DFT results

* ReO3-type WO3, -2% uniaxial strain along [001]: HSE06@PBE computed electronic band gap 2.13 eV [measured: unstrained WO3 (phase not stated): band gap 2.7 eV (indirect, approximate)]
* Hf2GeSiO8 (I-4), +1.6% biaxial strain in the (001) plane: DFT-PBEsol strain component in the direction normal to (001) -1.296 %
* NaLiSe2 (P-6m2, #187): HSEsol (remark: doubtful: it includes the strain energy of another functional's geometry) relative energy E_rel (reference: P63/mmc ordering) -9.830 meV atom⁻¹
* Zn2SSe (P-4m2), +3% biaxial strain in the (001) plane: HSE06@PBE computed lowest direct bandgap 2.319 eV
* GaS, two-dimensional crystal: DFT-PBE computed lowest direct bandgap 2.452 eV
* RbPb2O6I (Fm-3m, #225): HSE06@PBE computed lowest direct bandgap 3.410 eV
* NaKTaNbO6 (R3): r2SCAN+rVV10 E_form -2.86 eV/atom
* SrSnF2I2, two-dimensional crystal: DFT-r2SCAN (remark: doubtful) electron affinity χ 3.89 eV
* CoCuSn8 (C222, #21), on the lattice of CoAuSn8: DFT-PBEsol computed electronic band gap 0.00 eV
* NiSn (Pm-3m, #221), on the lattice of NiAl: DFT-PBE DOS near E_F (about ±0.2 eV) 0.339 states/eV per atom, Fermi velocity averaged over the Fermi surface 6.033 10⁵ m/s, largest on-site spin moment 0.000 μB
* WMoTe4 (P-6m2): GW (G0W0@LDA) computed electronic band gap 1.03 eV
* AlN (P6_3/mmc, #194): DFT-PBE (remark: doubtful: it includes the strain energy of another functional's geometry) E − E_rocksalt 159.4 meV atom⁻¹